{"compound": "Zr4CdC3", "space_group": "P63/mmc", "method": "r2SCAN", "compression modulus [GPa]": 147}